Calculated properties

At the HSE06 level, Ga2InNAs2 (Cm) shows an electronic density of states near the Fermi level (within about 0.4 eV) of 0.033 states/eV per atom.
According to DD-r2SCANH, Mg3ZnO4 (Cmmm) (at 6 GPa) has a theoretical minimum direct band gap of 7.211 eV.
According to r²SCAN, Rh2Ni2Mg3In (Fmmm) has a lowest zone-center optical phonon frequency (negative if imaginary) of 75.92 1/cm.
According to PET-OMat-S (machine-learned potential), Cd3Hg3S2Se4 (P-3m1) has a lowest zone-center optical phonon frequency (negative if imaginary) of -72.84 1/cm.
According to PBEsol, HfSn2PtS8 (C2/m) (-3% equibiaxial strain in (100)) has a ΔE vs. the undeformed cell of 9.564 meV/atom and a direction-averaged in-plane stress σip (positive for tension) of -2.491 GPa.
According to rSCAN, ScZrSnN (P-6m2) has an electronic density of states near the Fermi level (within about 0.2 eV) of 0.345 states/eV per atom.
According to GW (G0W0@PBEsol), Cs2KCo3Se6 (C2/m) ((100) in-plane biaxial strain of +2.4%, no out-of-plane cell relaxation) has a theoretical minimum direct band gap of 0.910 eV.
At the HSE06 level, Ca2PdAu (Fm-3m) (-1% equibiaxial strain in (110)) shows a cell volume per atom of 23.1 Å3/atom.